With r²SCAN ΔSCF on r²SCAN+rVV10 geometries, we obtain for a V atom (bonded to O and 3 Cl, and to O of the surface) of intact adsorbed VOCl3 on α-cristobalite SiO2(101) with 4.9 single silanols per nm² (coverage 0.61 per nm²) (remark: its lab check passed, but had no case like this; its calibration, in a metal, may not carry over; less sure, as electrons probably drifted into a level that the hole pulls down; less sure for a transition metal in a compound) a core-level V 2p3/2 binding energy (from the vacuum level of the adsorbate-free surface, calibrated to one measured line) of 523.63 eV.